AlAuSc [P$\bar{6}$2c, no. 190]
functional: AM05
theoretical band gap E$_{g}$: 0.0 eV

NiCo$_{4}$Fe [P6/mmm, no. 191], at the lattice parameters of FeCo$_{4}$Pt
functional: r²SCAN
theoretical band gap E$_{g}$: 0.0 eV

TaPdTe4 [Cm], on the lattice of VPdTe4
functional: r2SCAN+rVV10
theoretical band gap E$_{g}$: 0.0 eV

In2Al5P3Sb4 [R3m]
functional: HSE
theoretical band gap E$_{g}$: 0.4 eV